Simulation summary

Calculations on BaCa2Ag9 in R-3m with r2SCAN meta-GGA yield a field gradient Vzz (Ba) of 8.10 ×10²¹ V/m², a field gradient's asymmetry (Ba) of 0.00, a quadrupole coupling size (Ba) of 46.2 MHz, a highest NQR line (Ba) of 23.1 MHz, a field gradient Vzz (Ca) of 0.22 ×10²¹ V/m² and a field gradient's asymmetry (Ca) of 0.00.
Calculations on CaY2Zn2 in Cmcm with r2SCAN meta-GGA yield a resistivity times mean free path along worst axis of 43.5 ×10⁻¹⁶ Ω m².
Calculations on Sc4GaAlN2 in P-6m2 with r2SCAN meta-GGA yield a resistivity times mean free path along worst axis of 58.4 ×10⁻¹⁶ Ω m².
With r2SCAN meta-GGA, we obtain for Sc3HfPt2 in Pmc21 a plasma frequency of 2.24 eV, a rms Fermi velocity of 2.17 ×10⁵ m/s, a resistivity times mean free path of 23.6 ×10⁻¹⁶ Ω m², a lowest plasma frequency of 1.86 eV, a highest plasma frequency of 2.58 eV and a resistivity times mean free path along best axis of 18.5 ×10⁻¹⁶ Ω m².